## YNbO4 (Cmmm), at 7.5 GPa
DFT (LDA) results
hole mass (harmonic mean over directions): 2.167 m_e

## 1T-SSeSn, -1.5% biaxial strain in the (0001) plane
LDA (VWN) results
remark: doubtful
hole mass (harmonic mean over directions): 0.433 m_e

## NaPZn (P6₃mc)
DFT-PBEsol results
hole mass (harmonic mean over directions): 0.208 m_e
shear modulus (Hill average): 17.97 GPa
Young's modulus (Hill average): 47.14 GPa
elastic constant C11: 129.6 GPa
elastic constant C12: 40.58 GPa

## Al₂GaIn₄P₇ (R3m)
DFT-PBEsol results
hole mass (harmonic mean over directions): 0.222 m_e

## GaO₃Y (C2/m)
DFT-PBE results
hole mass (harmonic mean over directions): 2.487 m_e

## Ga₂InN₃ (P3m1)
DFT-PBEsol results
hole mass (harmonic mean over directions): 0.210 m_e

## trigonal K₃NaO₈Se₂
SCAN results
remark: doubtful
hole mass (harmonic mean over directions): 5.472 m_e

## LaNaO₆Zr₂ (Pmm2), at 9 GPa
DFT-PBE results
remark: doubtful
hole mass (harmonic mean over directions): 1.905 m_e